{"compound": "Mg6PdIn3", "space_group": "P4/mmm, #123", "method": "DFT-r2SCAN", "cell volume per atom [A^3/atom]": 21.2}
{"compound": "La4AgTe3", "space_group": "P2/c", "system": "(10-1) surface", "method": "DFT-r2SCAN", "vacuum work function [eV]": 2.87}
{"compound": "Ca2Ni3Ge2", "space_group": "Pmma, #51", "method": "DFT-r2SCAN", "heat of formation [eV per atom]": -0.52}
{"compound": "CdCN2", "space_group": "R-3m, #166", "method": "DFT-r2SCAN", "elongation of the crystal's equilibrium form": 1.67, "flatness of the Wulff construction": 1, "relative area of the most exposed facet family in the Wulff construction [%]": 100, "area-weighted mean surface energy from the Wulff construction [J/m^2]": 0.41, "5 nm particle formation energy [eV per atom]": 0.033, "sphericity of the equilibrium crystal shape": 0.766}
{"compound": "MgRuO4", "space_group": "Cmcm, #63", "method": "DFT-r2SCAN", "bulk modulus B [GPa]": 59}
{"compound": "Mg2CdSeS2", "space_group": "Cmc2_1, #36", "method": "DFT-HSE06", "theoretical minimum direct energy gap [eV]": 3.44}
{"compound": "USn2", "space_group": "Cmmm, #65", "method": "DFT-r2SCAN", "heat of formation [eV per atom]": -0.32}
{"compound": "ordered Sn0.5Ge0.25Si0.25", "space_group": "I-42d, #122", "method": "DFT-r2SCAN", "magnetic moment per atom [μ_B/atom]": 0.00}
{"compound": "orthorhombic Ni4B3", "method": "DFT-r2SCAN", "bulk modulus B [GPa]": 277}
{"compound": "TlYW2O8", "space_group": "C2/c", "method": "DFT-r2SCAN", "electronic part of the relative permittivity at the r²SCAN level": 4.70}
{"compound": "TlFe(BO3)2", "space_group": "R-3, #148", "method": "r²SCAN+U", "theoretical minimum direct energy gap [eV]": 2.43, "theoretical band gap with SOC [eV]": 2.28}
{"compound": "ZrRhAs", "space_group": "F-43m, #216", "system": "(100)-oriented surface", "method": "DFT-r2SCAN", "remark": "may be polar", "surface energy γ [J/m^2]": 1.94}